DFT results

crystal & space group & system & method & computed band gap [eV] \\
\hline
V2RhPt & Cmmm & - & PBEsol+SOC & 0.0 \\
K2Hg2STeSe & Cm & - & HSE06 & 1.3 \\
C4H5N3O5 & P-1 & -0.75% biaxial strain in the (001) plane & HSE06+D3 & 3.7 \\
tetragonal Pb$_4$GeS$_5$ & #79 & (001) plane strained biaxially by -2.4% & HSE06 & 1.0 \\
Ni$_2$SiO$_4$ spinel & - & - & PBEsol & 0.8 \\
triclinic C$_{18}$H$_{10}$Cl$_2$ & #2 & - & TASK & 1.5 \\
monoclinic Sb$_2$STe$_2$ & #10 & - & r²SCAN+D3(BJ) & 0.2 \\
MgSnBi2 & Pmmn & - & HSE06 & 0.0 \\